r2SCAN meta-GGA predicts that rhombohedral CuGaF₆ in R3̄ has a largest spin moment within a sphere of 1.24 μB. r²SCAN+U gives tetragonal ZnNi₂F₆ in P4₂/mnm a largest spin moment within a sphere of 1.75 μB and a best other order less best altermagnet of -0.9 meV per magnetic atom. r2SCAN meta-GGA gives tetragonal La₂MnNi₃Sb₄ in P4̄m2 a largest spin moment within a sphere of 3.83 μB. r²SCAN+rVV10 predicts that hexagonal Ba₂RhAuAs₂ in P6̄m2 has a largest spin moment within a sphere of 0.30 μB.